PBE+D3(BJ) run on InTe, sheet, two layers, turned 180°, Te over In finished: lattice constant a = 4.293 Å, mean distance to the nearest neighbour = 2.815 Å, height between the outermost atoms = 14.38 Å, spacing of the two layers' centres = 8.788 Å